* TaW5Re (Fmm2): MACE-MPA-0 (machine-learned potential) volume 16 Å³/atom
* PbGe3Se2Te2 (Fmm2), in the Sn3PbSe2Te2 lattice: r²SCAN electron effective mass m* 0.40 m₀
* MgMnCoPt (P-42m), under biaxial strain of +1% in the (100) plane: GGA-PBEsol magnetic moment 1.1 μ_B/atom
* Ca2LuPd7P3 (I-4m2): GGA-PBEsol volume 17 Å³/atom